Relaxed structures from a DFT study of Ca on Ga's site at the threading mixed (a+c) dislocation in GaN (P63mc)

They can include metastable forms and reference structures, such as a clean host or a free molecule. Learned potentials proposed many of the starting structures, and made any amorphous part.

The defect in the dipole's cell (CaGa335N336, charge -1), relaxed in r2SCAN:
672
Lattice="19.2073 -19.3712 2.4399 18.9034 19.3712 -3.2153 0 0 10.3674" pbc="T T T"
N 16.945 11.998 -1.875
N 20.159 11.989 -1.763
N 23.34 11.999 -1.798
N 15.475 14.848 -1.816
N 18.722 14.783 -1.662
N 21.704 9.203 -1.559
Ga 13.669 10.167 -1.553
N 21.92 14.773 -1.646
Ga 28.043 7.446 -1.506
Ga 26.45 10.162 -1.379
N 20.628 17.544 -1.436
N 17.451 17.581 -1.446
Ga 16.886 10.118 -1.281
Ga 15.336 12.949 -1.323
Ga 18.55 7.349 -1.153
Ga 24.907 7.424 -1.214
Ga 24.938 12.919 -1.197
Ga 26.621 4.716 -1.124
Ga 20.112 10.13 -1.114
Ga 23.293 10.155 -1.149
Ga 18.569 12.903 -1.138
Ga 21.771 12.905 -1.11
Ga 21.757 7.378 -1.047
Ga 17.152 15.705 -1.003
Ga 20.335 4.601 -0.914
Ga 23.515 4.637 -0.94
Ga 20.359 15.674 -0.944
Ga 28.591 2.09 -0.791
Ga 25.464 1.906 -0.688
Ga 19.083 18.455 -0.717
Ga 35.333 0.983 -0.63
Ga 32.201 1.269 -0.618
Ga 19.142 1.813 -0.614
Ga 22.304 1.861 -0.626
Ga 30.314 -0.51 -0.487
N 32.57 4.787 -0.37
Ga 21.061 -0.931 -0.287
Ga 24.223 -0.892 -0.315
Ga 27.365 -0.812 -0.33
N 7.075 4.643 -0.283
Ga 12.852 0.541 -0.126
Ga 34.17 3.789 -0.114
N 10.344 4.577 -0.117
N 8.856 7.398 -0.065
Ga 26.214 -3.633 0.027
Ga 9.883 0.844 0.027
Ga 3.566 0.922 0.048
Ga 6.731 0.914 0.035
N 31.302 -4.391 0.114
N 10.514 10.211 0.097
Ga 29.488 -3.553 0.243
N 12.11 7.328 0.216
Ga 16.794 -3.803 0.322
Ga 5.442 3.697 0.261
Ga 8.65 3.665 0.328
N 29.558 4.796 0.271
N 13.699 4.414 0.394
N 27.986 7.468 0.434
N 13.708 10.184 0.419
Ga 7.208 6.47 0.452
Ga 11.92 3.579 0.552
Ga 10.424 6.415 0.636
N 15.321 7.281 0.59
N 26.418 10.187 0.565
N 15.366 12.973 0.646
Ga 31.27 -6.287 0.722
N 12.207 -4.77 0.727
Ga 31.193 4.08 0.719
N 24.897 7.414 0.734
N 16.899 10.127 0.683
Ga 15.401 -6.59 0.838
N 26.599 4.686 0.818
N 18.558 7.325 0.811
N 23.297 10.182 0.811
N 18.559 12.931 0.821
N 21.747 12.941 0.843
N 24.904 12.959 0.751
N 10.648 -7.436 0.883
N 17.131 4.499 0.933
Ga 29.608 6.604 0.887
N 21.76 7.352 0.914
Ga 12.074 9.208 0.864
N 20.091 10.15 0.851
N 33.483 -1.65 0.996
N 20.364 4.563 1.045
N 23.529 4.605 1.01
Ga 13.668 6.29 1.013
N 17.125 15.736 0.957
N 20.321 15.712 1.012
Ga 13.848 -9.27 1.076
Ga 28.023 9.275 1.059
Ga 13.69 12.059 1.069
N 7.554 -7.385 1.226
Ga 13.848 -4.064 1.19
Ga 33.131 -3.531 1.245
N 28.649 2.006 1.159
Ga 15.267 9.175 1.186
N 19.041 18.499 1.237
Ga 12.277 -6.584 1.335
N 9.227 -4.662 1.263
N 35.355 1.036 1.329
N 32.234 1.344 1.322
N 19.171 1.766 1.344
N 22.337 1.823 1.332
N 25.502 1.864 1.27
Ga 26.501 6.533 1.314
Ga 24.891 9.247 1.339
Ga 16.93 11.983 1.347
N 30.296 -0.533 1.438
N 16.017 1.625 1.359
Ga 28.195 3.836 1.411
Ga 16.952 6.4 1.406
Ga 18.492 9.195 1.401
Ga 23.341 12.012 1.429
Ga 15.447 14.801 1.396
Ga 10.697 -9.239 1.503
N 6.162 -4.595 1.49
Ga 20.18 6.437 1.549
Ga 23.383 6.468 1.517
Ga 21.714 9.226 1.463
Ga 20.151 11.996 1.461
N 11.202 -1.984 1.562
N 24.248 -0.932 1.64
N 27.38 -0.859 1.619
Ga 15.631 3.497 1.607
Ga 21.9 14.747 1.586
Ga 18.698 14.751 1.557
N 8.059 -1.843 1.679
N 14.763 -1.37 1.708
N 17.906 -1.069 1.73
N 21.086 -0.974 1.67
Ga 35.142 -0.85 1.74
Ga 25.14 3.728 1.684
Ga 9.162 -6.504 1.774
Ga 10.83 -3.823 1.848
N 4.894 -1.825 1.754
N 12.835 0.57 1.804
Ga 18.818 3.644 1.752
Ga 22.002 3.695 1.774
N 34.146 3.87 1.819
Ga 17.428 17.539 1.778
Ga 20.6 17.514 1.791
Ga 32.114 -0.579 1.882
N 19.878 -3.756 2.027
N 23.036 -3.716 1.951
N 26.243 -3.676 1.989
N 3.592 0.948 2.003
N 6.755 0.943 1.99
N 9.896 0.884 1.979
Ga 27.159 1.03 1.991
Ga 30.355 1.469 2.026
N 23.067 -14.722 2.122
Ga 7.767 -3.705 2.129
Ga 17.676 0.82 2.112
Ga 20.811 0.905 2.085
Ga 23.974 0.947 2.052
Ga 33.846 2.017 2.127
N 19.9 -14.718 2.192
N 21.625 -6.489 2.193
N 24.817 -6.46 2.174
Ga 4.627 -3.69 2.245
N 29.511 -3.561 2.19
N 5.466 3.722 2.218
N 21.63 -11.979 2.271
N 24.826 -11.967 2.252
N 23.269 -9.225 2.263
N 26.483 -9.196 2.32
N 28.054 -6.398 2.324
N 16.774 -3.887 2.259
Ga 14.656 0.574 2.254
N 8.68 3.7 2.29
N 16.785 -14.652 2.387
N 18.477 -11.967 2.435
N 20.096 -9.247 2.363
N 18.477 -6.54 2.378
Ga 19.559 -1.889 2.446
Ga 22.721 -1.842 2.39
Ga 25.886 -1.792 2.384
Ga 29.053 -1.668 2.36
Ga 12.877 -1.398 2.405
Ga 9.705 -1.001 2.382
Ga 6.519 -0.929 2.445
N 7.229 6.489 2.412
Ga 19.606 -18.447 2.522
Ga 16.392 -2.04 2.538
Ga 3.345 -0.922 2.484
N 11.952 3.596 2.51
N 31.073 3.76 2.534
N 16.942 -9.256 2.623
N 10.457 6.431 2.602
Ga 21.475 -15.683 2.723
N 31.334 -6.289 2.7
Ga 21.495 -4.624 2.695
Ga 24.672 -4.584 2.671
Ga 11.562 1.701 2.711
Ga 2.044 1.848 2.731
Ga 8.383 1.818 2.721
Ga 5.211 1.851 2.708
Ga 18.337 -15.674 2.839
N 15.339 -11.934 2.757
Ga 23.239 -7.371 2.847
N 15.344 -6.563 2.776
Ga 27.928 -4.495 2.798
N 29.554 6.538 2.825
N 12.104 9.199 2.835
Ga 20.064 -12.918 2.943
Ga 23.223 -12.907 2.853
Ga 21.698 -10.153 2.941
Ga 24.874 -10.125 2.912
Ga 26.442 -7.326 2.901
Ga 18.392 -4.686 2.864
Ga 7.096 4.615 2.939
Ga 32.676 4.688 2.876
Ga 28.081 -10.111 3.035
N 13.793 -9.24 3.015
Ga 20.091 -7.411 2.955
N 13.732 -3.783 3.008
N 13.725 6.298 2.991
N 27.986 9.244 2.998
N 13.708 12.071 3.042
Ga 18.555 -10.162 3.122
Ga 29.676 -7.27 3.137
Ga 10.355 4.533 3.096
Ga 16.941 -12.883 3.182
N 12.208 -11.895 3.205
Ga 16.971 -7.441 3.24
N 33.111 -3.528 3.197
Ga 8.847 7.381 3.151
N 15.286 9.172 3.156
N 12.219 -6.527 3.275
Ga 15.321 -4.725 3.334
N 28.103 3.74 3.349
N 26.458 6.485 3.259
N 18.487 9.182 3.347
N 24.88 9.225 3.272
Ga 10.482 10.197 3.308
N 16.947 12 3.314
N 10.646 -9.205 3.442
Ga 31.355 -4.422 3.352
N 16.966 6.373 3.372
Ga 12.075 7.3 3.426
N 20.164 12.025 3.403
N 23.339 12.037 3.364
N 15.475 14.85 3.368
Ga 15.417 -10.142 3.452
N 15.537 3.514 3.535
Ga 29.703 4.744 3.515
N 20.153 6.404 3.491
N 23.366 6.427 3.453
N 21.707 9.219 3.455
N 18.721 14.788 3.517
N 21.92 14.779 3.541
Ga 13.833 -12.8 3.601
N 25.079 3.669 3.629
Ga 13.754 4.421 3.636
Ga 13.666 10.168 3.628
Ga 13.841 -7.445 3.674
N 9.109 -6.46 3.719
N 35.106 -0.809 3.691
N 18.763 3.607 3.707
N 21.949 3.649 3.729
Ga 28.046 7.45 3.676
N 20.628 17.547 3.747
N 17.451 17.584 3.736
N 10.739 -3.739 3.783
N 32.084 -0.564 3.818
Ga 15.29 7.292 3.8
Ga 26.463 10.164 3.815
Ga 12.269 -10.107 3.873
Ga 16.877 10.118 3.911
Ga 15.335 12.951 3.863
Ga 12.352 -4.728 3.973
N 20.755 0.853 4.038
N 23.911 0.89 4.007
N 27.093 0.969 3.951
N 30.291 1.355 3.965
Ga 18.544 7.35 4.046
Ga 24.916 7.426 3.986
Ga 20.064 10.165 4.009
Ga 23.341 10.191 3.977
Ga 24.939 12.929 3.996
Ga 10.708 -7.415 4.128
N 7.705 -3.652 4.074
N 17.621 0.778 4.06
N 33.841 2.096 4.076
Ga 17.085 4.553 4.146
Ga 26.622 4.716 4.059
Ga 21.761 7.336 4.08
Ga 18.57 12.913 4.057
Ga 21.773 12.913 4.09
N 4.578 -3.646 4.197
Ga 33.465 -1.725 4.216
N 14.619 0.546 4.187
Ga 17.152 15.709 4.18
Ga 20.357 15.678 4.239
N 22.669 -1.896 4.345
N 25.837 -1.85 4.339
N 28.978 -1.76 4.314
N 12.825 -1.326 4.341
N 9.648 -0.949 4.341
Ga 20.333 4.607 4.285
Ga 23.518 4.642 4.254
N 19.507 -1.944 4.401
N 3.295 -0.878 4.438
N 6.462 -0.88 4.401
Ga 28.592 2.09 4.392
N 19.629 -18.415 4.478
Ga 7.574 -7.385 4.472
Ga 9.254 -4.69 4.506
N 16.39 -2.119 4.488
Ga 25.464 1.908 4.493
Ga 19.083 18.457 4.467
N 21.445 -4.665 4.647
N 24.643 -4.62 4.631
Ga 35.335 0.978 4.553
Ga 32.202 1.267 4.565
Ga 15.99 1.708 4.582
Ga 19.142 1.816 4.569
Ga 22.305 1.863 4.559
N 21.493 -15.658 4.676
Ga 6.153 -4.617 4.722
Ga 30.315 -0.511 4.697
N 11.499 1.782 4.67
N 1.996 1.891 4.684
N 5.167 1.893 4.663
N 8.343 1.866 4.677
N 18.344 -15.639 4.787
N 23.232 -12.89 4.807
N 23.219 -7.387 4.802
N 18.316 -4.743 4.808
N 27.918 -4.546 4.768
Ga 11.149 -2.072 4.794
N 32.573 4.784 4.812
N 20.058 -12.9 4.892
N 21.684 -10.151 4.891
N 24.878 -10.122 4.869
N 20.048 -7.43 4.902
N 26.445 -7.342 4.865
Ga 8.026 -1.881 4.904
Ga 14.735 -1.287 4.944
Ga 21.061 -0.929 4.897
Ga 24.223 -0.891 4.869
Ga 27.365 -0.811 4.853
N 7.075 4.642 4.901
N 28.102 -10.112 5
Ga 4.865 -1.853 4.982
Ga 17.885 -1.002 4.951
N 16.914 -12.86 5.122
N 18.522 -10.161 5.066
N 29.709 -7.287 5.11
Ga 12.851 0.54 5.058
Ga 34.173 3.786 5.069
N 10.343 4.576 5.066
N 8.854 7.397 5.118
Ga 18.093 -17.504 5.242
N 16.905 -7.471 5.182
Ga 23.012 -3.679 5.178
Ga 26.214 -3.632 5.211
Ga 9.881 0.841 5.211
Ga 3.566 0.919 5.231
Ga 6.731 0.912 5.219
N 15.205 -4.814 5.271
N 31.302 -4.39 5.298
Ga 19.864 -3.713 5.259
N 10.507 10.21 5.279
Ga 19.954 -14.755 5.426
Ga 23.104 -14.751 5.352
N 15.365 -10.159 5.392
Ga 21.625 -6.462 5.426
Ga 24.801 -6.431 5.401
Ga 29.488 -3.552 5.426
Ga 5.442 3.695 5.445
N 12.106 7.326 5.399
N 13.77 -12.841 5.54
Ga 21.661 -11.99 5.505
Ga 24.837 -11.977 5.478
Ga 23.276 -9.215 5.493
Ga 26.471 -9.19 5.542
Ga 28.02 -6.376 5.542
Ga 16.795 -3.801 5.506
Ga 8.649 3.664 5.511
N 29.565 4.79 5.454
Ga 16.86 -14.706 5.628
Ga 20.122 -9.238 5.6
N 13.77 -7.478 5.613
Ga 18.499 -6.511 5.618
N 13.698 4.409 5.577
Ga 7.207 6.469 5.636
N 27.995 7.464 5.617
N 13.688 10.185 5.6
Ga 18.529 -11.986 5.674
Ga 11.918 3.577 5.735
N 12.214 -10.136 5.811
Ga 10.422 6.413 5.82
N 15.313 7.279 5.773
N 26.48 10.187 5.752
N 15.355 12.98 5.829
Ga 16.99 -9.267 5.865
Ga 31.27 -6.286 5.906
N 12.208 -4.767 5.91
Ga 31.198 4.074 5.903
N 24.898 7.415 5.933
N 16.836 10.129 5.87
N 19.854 10.288 5.893
N 23.509 10.31 5.856
N 24.933 13.004 5.942
Ga 15.405 -11.971 5.998
Ga 15.401 -6.588 6.021
N 26.605 4.682 6.002
N 21.772 7.088 5.966
N 18.56 7.328 6.012
Ga 12.063 9.207 6.047
N 21.746 12.937 6.046
N 18.527 12.985 6.012
N 10.649 -7.433 6.067
N 17.122 4.494 6.117
Ga 29.614 6.598 6.069
N 17.113 15.757 6.14
N 33.484 -1.649 6.18
N 20.334 4.506 6.241
N 23.555 4.558 6.203
Ga 13.665 6.286 6.196
Ga 28.056 9.269 6.246
N 20.32 15.72 6.197
Ga 13.85 -9.269 6.258
N 28.651 2.003 6.344
Ga 13.683 12.059 6.251
Ga 12.276 -11.932 6.448
N 7.553 -7.382 6.415
N 9.228 -4.66 6.446
Ga 13.85 -4.06 6.373
Ga 33.13 -3.529 6.429
Ga 15.236 9.172 6.372
N 19.04 18.503 6.421
Ga 12.279 -6.581 6.519
N 35.355 1.037 6.512
N 32.234 1.345 6.505
N 16.014 1.623 6.544
N 19.161 1.742 6.528
N 22.334 1.807 6.516
N 25.508 1.849 6.453
Ga 26.505 6.531 6.496
Ga 24.926 9.272 6.508
Ga 16.921 11.988 6.521
N 30.297 -0.535 6.622
Ga 28.201 3.834 6.594
Ga 16.95 6.399 6.588
Ga 18.452 9.224 6.574
Ca 21.702 9.231 6.563
Ga 20.105 12.012 6.635
Ga 23.38 12.027 6.606
Ga 15.443 14.805 6.579
Ga 10.701 -9.238 6.683
N 6.164 -4.59 6.668
N 11.202 -1.983 6.745
Ga 20.192 6.39 6.727
Ga 23.379 6.423 6.696
Ga 18.686 14.778 6.744
N 24.248 -0.937 6.824
N 27.382 -0.864 6.803
Ga 15.618 3.497 6.787
Ga 21.899 14.751 6.767
N 4.895 -1.822 6.937
N 8.059 -1.84 6.86
N 14.761 -1.373 6.89
N 17.901 -1.079 6.913
N 21.084 -0.982 6.854
Ga 35.142 -0.848 6.924
Ga 18.796 3.613 6.941
Ga 25.156 3.708 6.872
Ga 9.164 -6.501 6.96
Ga 10.831 -3.821 7.032
N 12.834 0.57 6.988
Ga 21.999 3.679 6.951
N 34.146 3.87 7.002
Ga 17.423 17.55 6.963
Ga 20.6 17.518 6.975
N 23.035 -3.719 7.134
Ga 32.115 -0.579 7.066
N 18.045 -17.454 7.195
N 19.877 -3.76 7.21
N 26.243 -3.678 7.173
N 3.592 0.949 7.186
N 6.755 0.944 7.173
N 9.896 0.885 7.162
Ga 23.974 0.941 7.235
Ga 27.162 1.024 7.176
Ga 30.355 1.466 7.21
N 23.068 -14.723 7.306
Ga 7.767 -3.701 7.311
Ga 17.668 0.806 7.299
Ga 20.807 0.896 7.27
Ga 33.846 2.018 7.311
N 19.901 -14.719 7.375
N 24.825 -11.968 7.435
N 23.269 -9.225 7.447
N 21.625 -6.491 7.377
N 24.816 -6.461 7.358
N 16.773 -3.892 7.443
Ga 4.629 -3.687 7.43
N 29.511 -3.563 7.374
Ga 14.654 0.572 7.438
N 5.466 3.722 7.402
N 21.631 -11.979 7.455
N 20.097 -9.247 7.546
N 26.481 -9.196 7.503
N 28.052 -6.398 7.507
Ga 29.054 -1.671 7.544
N 8.68 3.7 7.474
N 16.786 -14.654 7.57
N 18.478 -11.968 7.619
N 18.477 -6.542 7.561
Ga 19.557 -1.894 7.63
Ga 22.72 -1.846 7.574
Ga 25.886 -1.794 7.568
Ga 12.876 -1.397 7.589
Ga 9.705 -1 7.565
Ga 6.519 -0.928 7.63
N 7.229 6.489 7.596
Ga 19.607 -18.451 7.706
Ga 16.388 -2.046 7.722
Ga 3.345 -0.92 7.667
N 11.951 3.596 7.693
N 31.074 3.76 7.719
N 16.945 -9.257 7.806
N 10.457 6.431 7.786
Ga 21.475 -15.684 7.907
N 15.341 -11.935 7.94
N 31.329 -6.288 7.883
Ga 21.495 -4.626 7.879
Ga 24.671 -4.585 7.855
Ga 11.562 1.702 7.895
Ga 2.043 1.849 7.914
Ga 8.383 1.819 7.905
Ga 5.21 1.852 7.891
Ga 18.339 -15.676 8.022
Ga 23.223 -12.908 8.036
Ga 23.239 -7.372 8.031
N 15.346 -6.565 7.959
Ga 18.391 -4.688 8.048
Ga 27.928 -4.496 7.981
N 29.552 6.536 8.008
N 12.105 9.198 8.02
Ga 20.065 -12.919 8.127
Ga 21.699 -10.154 8.124
Ga 24.873 -10.126 8.096
Ga 20.092 -7.412 8.139
Ga 26.441 -7.326 8.085
Ga 7.096 4.615 8.123
Ga 32.676 4.688 8.061
Ga 28.077 -10.112 8.218
N 13.801 -9.24 8.197
N 13.734 -3.783 8.192
N 13.726 6.297 8.174
N 27.982 9.239 8.189
N 13.708 12.069 8.226
Ga 18.557 -10.164 8.306
Ga 29.673 -7.27 8.32
Ga 10.355 4.533 8.28
Ga 8.847 7.381 8.335
N 15.288 9.168 8.346
Ga 16.943 -12.885 8.365
N 12.213 -11.897 8.388
Ga 16.972 -7.443 8.423
N 33.106 -3.524 8.381
N 26.453 6.482 8.441
N 12.224 -6.526 8.458
Ga 15.321 -4.728 8.518
Ga 31.352 -4.421 8.534
N 28.102 3.74 8.533
N 18.511 9.195 8.548
N 24.854 9.233 8.468
Ga 10.483 10.197 8.493
Ga 15.422 -10.144 8.635
N 10.667 -9.205 8.622
N 16.969 6.372 8.554
Ga 12.076 7.3 8.61
N 15.536 3.513 8.719
Ga 29.703 4.744 8.7
N 20.177 6.406 8.693
N 23.34 6.429 8.658
Ga 13.837 -12.804 8.784
N 25.081 3.664 8.818
Ga 13.755 4.422 8.822
Ga 13.844 -7.447 8.857
N 9.12 -6.454 8.902
N 35.101 -0.8 8.875
N 18.76 3.601 8.897
N 21.949 3.639 8.908
N 10.743 -3.736 8.967
N 32.083 -0.562 9.002
Ga 15.293 7.29 8.984
Ga 12.282 -10.11 9.056
N 27.093 0.967 9.136
N 30.29 1.355 9.149
Ga 12.354 -4.727 9.156
N 17.62 0.775 9.247
N 20.754 0.849 9.224
N 23.911 0.887 9.192
Ga 10.714 -7.416 9.309
N 7.716 -3.637 9.258
N 33.839 2.1 9.26
Ga 17.084 4.554 9.331
N 4.579 -3.638 9.382
Ga 33.464 -1.722 9.4
N 14.619 0.545 9.371
N 22.669 -1.897 9.529
N 25.837 -1.851 9.523
N 28.978 -1.761 9.499
N 12.826 -1.325 9.525
N 9.652 -0.945 9.525
Ga 7.582 -7.381 9.647
N 19.507 -1.946 9.585
N 3.295 -0.873 9.622
N 6.463 -0.877 9.586
N 19.629 -18.413 9.661
Ga 9.258 -4.686 9.689
N 16.389 -2.12 9.673
N 21.445 -4.666 9.831
N 24.643 -4.62 9.815
Ga 15.99 1.709 9.764
N 5.166 1.895 9.846
N 21.493 -15.657 9.86
Ga 6.165 -4.594 9.909
N 11.501 1.784 9.854
N 1.995 1.893 9.868
N 8.344 1.868 9.861
N 18.344 -15.639 9.971
N 23.232 -12.89 9.991
N 23.219 -7.387 9.985
N 26.445 -7.343 10.049
N 18.316 -4.744 9.992
N 27.918 -4.547 9.952
Ga 11.15 -2.07 9.978
N 20.058 -12.9 10.076
N 21.684 -10.151 10.075
N 24.878 -10.122 10.053
N 20.047 -7.431 10.086
Ga 8.03 -1.873 10.089
Ga 14.735 -1.287 10.128
Ga 17.885 -1.004 10.136
N 28.102 -10.112 10.184
Ga 4.864 -1.848 10.165
N 16.914 -12.86 10.306
N 18.522 -10.162 10.25
N 29.709 -7.288 10.294
Ga 18.092 -17.503 10.425
N 16.905 -7.472 10.366
Ga 19.864 -3.714 10.443
Ga 23.012 -3.68 10.362
Ga 23.104 -14.751 10.535
N 15.205 -4.816 10.455
Ga 19.954 -14.755 10.61
N 15.364 -10.159 10.577
Ga 21.625 -6.462 10.61
Ga 24.801 -6.431 10.585
N 13.77 -12.841 10.724
Ga 21.661 -11.99 10.688
Ga 24.837 -11.977 10.661
Ga 23.276 -9.215 10.677
Ga 26.471 -9.19 10.726
Ga 28.021 -6.377 10.726
Ga 16.86 -14.706 10.811
Ga 20.122 -9.239 10.784
N 13.77 -7.48 10.797
Ga 18.498 -6.511 10.802
Ga 18.529 -11.986 10.858
N 12.212 -10.138 10.996
Ga 16.989 -9.267 11.049
Ga 15.405 -11.971 11.182
Ga 12.274 -11.933 11.632
N 18.044 -17.451 12.379
